formula & symmetry & case & functional & remark & result \\
\hline
the gas-phase ion-pair formation e⁻ + TaF5(AsH3) → TaF4(AsH3)⁺ + F⁻ + e⁻ & - & - & PBE0-D3(BJ)//ωB97X-D3(BJ) & not checked against measurements & thermochemical threshold at 0 K 9.41 eV \\
chlorine interstitial (Cl_i) in amorphous In-Ga oxide with In:Ga = 1:1 & - & mean over sites, Fermi level at the conduction band minimum, against ½Cl2 & r2SCAN & a learned potential made the glass; not checked against measurements & defect formation energy, q = -1 -0.50 eV \\
a free-standing (101) film of 4 cation layers cut from anatase (I41/amd) TiO2 & - & 2×1 cell, with 5 H2O taken up on each face per 39 Å² cell & r²SCAN+rVV10 & not checked against measurements; some molecules are loosely bound and turn easily; sensitive to the arrangement of H; the k-mesh can miss a band edge & electron affinity from the bulk CBM, averaged over both surfaces 4.40 eV \\
beta-Si3N4 & P63/m & vacancy of N, on the N site with 3 Si neighbours at a mean 1.73 Å, net spin 0 μB at charge +3 and 1 μB at charge +2 & HSE06 & one charge is never the lowest (negative U) & generalized coordinate change ΔQ, charge states +3/+2 3.93 amu^½ Å; maximum atomic displacement between charge states +3 and +2 0.42 angstrom \\
α-cristobalite SiO$_2$(101) slab with single (Q3) silanols at a coverage of 4.9 nm⁻² & - & C atom (in C2H8NSi; bonded to 3 H and N; one of 2 alike) of the adsorbed product of the step O-SiH(NMe2)2* → O-SiH2(NMe2)* + MeN=CH2 (earlier: SiH(NMe2)3 binds at O-H and loses NMe2 as HNMe2), coverage 0.61 per nm² & r²SCAN on r²SCAN+rVV10 geometries & the product may have lower forms & ground-state q$_{Bader}$(C) 0.28 e; net Bader charge of the core-ionized carbon atom, core-hole charge included -0.78 e; increase in the adsorbate's Bader electron population with the core hole (an overestimate of the charge transfer) 0.08; initial-state ΔBE(C 1s) range across like atoms (max − min) 0.29 eV \\
Si-I & - & defect pair of manganese in an interstitial position and substitutional boron (Mn$_\text{i}$–B$_\text{Si}$), charge 0, spin 2, about Cs symmetry, nucleus: Si with 1 B at 2.08 Å and 3 Si at 2.39 Å, 4.32 Å from the atom with the most spin & HSE06 & the isotropic part lacks core polarization & isotropic hyperfine constant a(²⁹Si) -9.39 MHz; anisotropic ²⁹Si hyperfine constant b (A∥ = a + 2b) -0.53 MHz \\
the gas-phase protolysis NbF5 + (CH3)3CNH2 → Nb((CH3)3CNH)F4 + HF & - & - & r²SCAN-D4//ωB97X-D3(BJ) & the same calculation in ωB97M-V missed its lab check on activation energies; the saddle lies below the separated products & enthalpy of the singlet transition state relative to the separated reactants at 298 K 36.8 kJ/mol \\
antipolar o-ZrO$_2$ (Pbca) with 18.8% Bi cation substitution compensated by 4.69% vacancies on the O sublattice & - & stress-free, one quasi-random Zr26Bi6O61 cell & PBEsol & not checked against measurements & smallest pseudocubic lattice constant 5.072 angstrom; median of the three pseudocubic lattice parameters 5.166 angstrom; max(a$_{pc}$, b$_{pc}$, c$_{pc}$) 5.329 angstrom \\
clean (0001) surface of ruthenium & - & etch step SF6(g) → 3 F (each on 1 Ru) + SF3 (near the surface, with no covalent bond to it), where the SF3 is held as a cation (SF6 breaking its S-F bond), 1.01 nm² cell & r²SCAN+rVV10 & - & difference in zero-point energy between the transition state and the adsorbed state (TS minus adsorbed) -0.12 eV; difference in zero-point vibrational energy between the transition state and the separated reactants -0.12 eV; zero-point energy contribution to the adsorption energy prior to reaction 0 eV; zero-point vibrational energy correction to the reaction energy, separated reactants to product -0.16 eV \\
Ru in place of one Ti atom in the top plane of the Si/Ti-terminated C54-TiSi2(131) surface & - & axes a < b < c & r²SCAN+rVV10 on rescaled rev-vdW-DF2 geometries & the same calculation in rev-vdW-DF2 missed its lab check on pure metals & Ru-for-Ti substitution energy vs. solid ruthenium and titanium -0.46 eV; impurity segregation energy, E(this site) − E(same site type 4.6 Å deep) -0.77 eV \\
EI fragmentation AsCl$_2$(NCO) + e⁻ → [NCO]⁺ + AsCl$_2$ + 2e⁻ (gas phase) & - & - & r²SCAN-D4//ωB97X-D3(BJ) & not checked against measurements & thermochemical threshold at 0 K 14.87 eV \\
monoclinic Ga$_2$O$_3$ & - & gallium-site nickel (Ni$_\text{Ga}$), on the Ga site with 6 O neighbours at a mean 2.00 Å, net spin 1 μB at charge 0 and 2 μB at charge -1 & DD-r²SCAN & such values missed their lab check & photoluminescence linewidth at 0 K for recombination of a conduction-band electron with the defect in charge state 0 0.63 eV \\
HO$_2$⁻ binding to [Ru(H$_2$O)$_6$]³⁺ in water (giving [Ru(HO$_2$)(H$_2$O)$_5$]²⁺ + H$_2$O) & - & ligand, in any protonation state: peroxide & ωB97M-V/C-PCM//B3LYP-D4 with no outer waters & the same calculation in ωB97M-V/SMD missed its lab check & binding constant expressed as log10 K at 25 °C 42.7 \\
amorphous phase of In-Ga-Zn-O with 3:1:1 cation stoichiometry & - & O atom (neighbours Ga at 1.95 Å (which has 5 O), Zn at 2.00 Å (4 O), In at 2.10 Å (5 O), In at 2.35 Å (6 O)), defect-free, quenched sample 2, 1 eV broadening, energy scale calibrated to ZnO's measured peak & LAK with a full core hole on r²SCAN geometries & not checked against measurements; a learned potential made the glass & σ$_{peak}$ (O K-edge absorption, 1st of 2 peaks) 1.29 Mb; σ$_{peak}$ (O K-edge, 2nd of 2 peaks) 0.71 Mb \\
amorphous phase of In-Ga-Zn-O with 1:4:1 cation stoichiometry & - & O atom (bonded to 2 Ga and 1 Zn; to 3 Ga and 1 Zn without the defect; 3.44 Å from the defect) at interstitial H (charge -1; as a hydroxyl; nearest metals Ga at 2.4 Å, Ga at 2.5 Å, In at 2.6 Å, Ga at 2.7 Å and In at 2.9 Å) & HSE06 on r²SCAN geometries & such values missed their lab check; a learned potential made the glass; metals trap two of the electrons, and in HSE06 such forms are almost never as stable as charge +1; includes a lasting rearrangement of the glass & ¹⁷O NMR quadrupolar coupling parameter C_Q 5.48 MHz \\
amorphous phase of In-Ga-Zn-O with 5:1:3 cation stoichiometry & - & In atom (bonded to 6 O; 2.75 Å from the defect) at interstitial H (charge +1; as a hydroxyl; nearest metals Zn at 2.4 Å, In at 2.7 Å, In at 2.9 Å, In at 2.9 Å and In at 2.9 Å) & HSE06 on r²SCAN geometries & such values missed their lab check, which had only other elements; a learned potential made the glass; includes a lasting rearrangement of the glass & indium-115 quadrupolar coupling C_Q 257 MHz \\